- orthorhombic K₂Na(CO₃)(HCO₃)·2H₂O (Pnma, #62): r²SCAN+rVV10 rms displacement along one axis at 0 K (K) 0.063 Å, rms displacement along one axis at 0 K (Na) 0.071 Å, rms displacement along one axis at 0 K (H) 0.134 Å, rms displacement along one axis at 0 K (C) 0.059 Å, rms displacement along one axis at 0 K (O) 0.075 Å
- orthorhombic PbRb₂O₃ (Cmc2₁, #36), absolute temperature 300 K: r²SCAN lattice thermal conductivity 1.2 W/(m K), isotopically pure lattice thermal conductivity 1.2 W/(m K), lattice thermal conductivity in 100 nm grains 1.0 W/(m K), lattice thermal diffusivity 0.64 mm²/s, isochoric heat capacity 1.80 MJ/(m³ K), heat capacity weighted anharmonic linewidth percent of frequency 7.0
- orthorhombic Ru₄TiBa₁₀O₂₀ (Fmm2, #42): r²SCAN (remark: without LO-TO splitting) top optical phonon 563 cm-1
- SnHf₂C MAX phase (P6₃/mmc, #194): r²SCAN highest mode slope 4.6 cm-1/GPa, highest mode Gruneisen parameter 1.16, least Gruneisen parameter of modes from 50 cm-1 0.81, bulk modulus 147 GPa; vs lab value: bulk modulus = 169 GPa (MAX phase)
- triclinic FeP₄O₁₁ (P-1, #2): r²SCAN+U and HSE06 highest polar longitudinal frequency 1375 cm-1
- Fe2SeS3 (Pm): r²SCAN (remark: signs depend on the cell's orientation) second-harmonic coefficient (d11) 20.3 pm/V, second-harmonic coefficient (d31) 14.4 pm/V, second-harmonic coefficient (d13) 13.3 pm/V, second-harmonic coefficient (d12) 11.8 pm/V, second-harmonic coefficient (d32) 9.65 pm/V, second-harmonic coefficient (d33) -5.24 pm/V
- BaZrSi3O9 (P-6c2), at 600 K: r²SCAN lattice thermal conductivity 1.7 W/(m K), isotopically pure lattice thermal conductivity 1.7 W/(m K), lattice thermal conductivity in 100 nm grains 1.5 W/(m K), lattice thermal diffusivity 0.66 mm²/s, isochoric heat capacity 2.52 MJ/(m³ K), heat capacity weighted anharmonic linewidth percent of frequency 4.1
- tetragonal Rh₂TeO₆ (P4₂/mnm, #136), hole transport: r²SCAN + SOC (remark: The undoped crystal's own electrons and holes change the coefficient by 10 μV/K or more up to 10²⁰ per cm³ at 300 K, up to 10²¹ at 600 K and up to 10²¹ at 900 K, and the second set's often at heavier doping and lower temperature too. Those values, of which some even have their sign reversed, hang on the gap, and on giving electrons and holes the same relaxation time. r2SCAN usually makes a gap too narrow. HSE06 gives these bands a gap of 1.51 eV) highest power factor over relaxation time (300 K) 14 ×10¹⁰ W/(m K² s), highest power factor over relaxation time (600 K) 6.2 ×10¹⁰ W/(m K² s)